DFT results

r²SCAN+rVV10 run on cobalt rhodium telluride CoRhTe4 (P2/m) finished: Te 5p orbital occupancy per atom = 4.1, band center ε_5p − EF of occupied Te states = -3.32 eV